Simulation summary

According to rev-vdW-DF2//r2SCAN+rVV10, the reaction SnCl3* → SnCl2* + Cl* (decomposition of an adsorbed fragment; the group's Cl moves to a surface Si atom that is three or more bonds from its site, and its Sn atom bonds to a surface Si atom that is three or more bonds from its site) at the two atoms of one dimer (Si-SnCl3 and Si-Cl) on clean Si(001)-(2×1) apart from the reaction site (2.36 nm² cell) (remark: r2SCAN+rVV10 missed its lab check on barriers; a higher saddle may lie on the way; the saddle covers only a later part of the step; the surface rearranged as it relaxed) has an activation barrier from the start of the path of 0.16 eV, a reverse activation energy of -0.02 eV and an overall activation energy, largest rise from any state to a later one of 0.18 eV.

At the RPBE//r2SCAN+rVV10 level, the reaction Si-O-H* + HfCl4 → Si-O-HfCl3* + HCl (next cycle's ligand exchange; following O-H* + SiCl4 → O-SiCl3* + HCl and then O-SiCl3* + H2O → O-SiCl2(OH)* + HCl and then O-SiCl2(OH)* + H2O → O-SiCl(OH)2* + HCl and then O-SiCl(OH)2* + H2O → O-Si(OH)3* + HCl; the grafted Si is bonded to one O of the surface) on SiO2(101) surface (α-cristobalite) bearing 4.9 OH/nm² as single silanols (1.63 nm² cell) (remark: r2SCAN+rVV10 missed its lab check on barriers) shows an activation energy from the adsorbed state of 0.55 eV, a saddle-point energy relative to the separated reactants of 0.54 eV, a reverse barrier from the adsorbed products of 0.25 eV and an overall energy barrier including desorption (largest rise from any state to a later one) of 0.55 eV.